{"formula": "hexagonal HfCu2Al", "sg": "P63/mmc", "xc": "BEEF-vdW", "remark": "doubtful: it includes the strain energy of another functional's geometry", "formation energy from the elements [eV/atom]": -0.28}